First-principles data

| compound | system | functional | remark | result |
|---|---|---|---|---|
| amorphous SiO<sub>2</sub> surface bearing 4.1 OH groups per nm² | reaction [C8H17O3P]H* + Ru(EtCp)2 → [C8H17O3P]Ru(EtCp)* + EtCpH (Ru(EtCp)2 = bis(ethylcyclopentadienyl)ruthenium) at a full inhibitor layer of octylphosphonic acid (bound by OctPO3H2 + OH* → PC8H18O3* + H2O; 4.1 per nm²), less one molecule per cell,, simulation cell cross-section 1.45 nm² | optB88-vdW//r²SCAN+rVV10 | not checked against measurements; a higher saddle may lie on the way; from a constrained structure, not a true saddle; one patch of a glass that a learned potential made; the reference layer relaxed to a lower form; the slab has a lower form | ΔE‡ relative to the separated reactants 2.00 eV; activation barrier from the adsorbed state 3.01 eV |
| clean ruthenium (0001) surface | reaction [C6H17N2Si]* + HfCp2Me2 → Me* + [C6H17N2Si]Hf(C5H5)2Me* (HfCp2Me2 = bis(cyclopentadienyl)dimethylhafnium) at a full inhibitor layer of bis(dimethylamino)dimethylsilane (bound by SiMe2(NMe2)2 → SiC6H17N2* + ½ H2; 1.9 per nm²), 1.57 nm² supercell, gas pressure 10 Pa | transition-state theory on rev-vdW-DF2//r²SCAN+rVV10 | not checked against measurements; an unconfirmed saddle; with estimated vibrations | log10 of the rate constant from the adsorbed state in s⁻¹ at 250 °C -10.0 |
| amorphous HfO<sub>2</sub> surface bearing 6.7 OH groups per nm² | reaction O-[C4H12NSi]* + HfCp(OMe)3 → O-Hf(C5H5)(OMe)2* + [C4H12NSi]OMe (HfCp(OMe)3 = (cyclopentadienyl)trimethoxohafnium) at a full inhibitor layer of bis(dimethylamino)dimethylsilane (bound by SiMe2(NMe2)2 + H* → SiC4H12N* + C2H7N; 1.7 per nm²), 1.19 nm² supercell, gas pressure 10 Pa | transition-state theory on rev-vdW-DF2//r²SCAN+rVV10 | not checked against measurements; a higher saddle may lie on the way; no saddle was found; one patch of a glass that a learned potential made; the products lie above the transition state; with estimated vibrations | log10 of the reaction probability per surface collision at 250 °C -12.6 |
| clean tungsten (110) surface | HfI4 adsorbed on a full inhibitor layer of aniline (bound by aniline → C6H6N* + ½ H2; 2.7 per nm²), simulation cell cross-section 1.48 nm² | transition-state theory on optB88-vdW//r²SCAN+rVV10 | not checked against measurements; with estimated vibrations | activation energy for molecular desorption from the Arrhenius equation at 250 °C 0.98 eV; decadic logarithm of the molecular desorption rate constant in s⁻¹ at 150 °C 7.2; decadic logarithm of the molecular desorption rate constant in s⁻¹ at 250 °C 9.4; decadic logarithm of the molecular desorption rate constant in s⁻¹ at 350 °C 10.9 |